DFT results

According to binary-encounter-Bethe (BEB) theory on Hartree-Fock orbitals with an ωB97M-V threshold, gaseous RuFCl2 (name: dichlorofluororuthenium) (remark: not checked against measurements; Hartree-Fock's electronic state may differ from DFT's) has a peak electron-impact TICS of 10.7 Å² and an electron energy at the ionization cross section maximum of 84 eV.